DFT results

In3 N1 P1 Sb1 (P3m1) by revPBE+D3(BJ) => mean atomic volume 24.7 Å^3/atom
titanium aluminide (R-3m) by DFT-PBE => mean atomic volume 16.8 Å^3/atom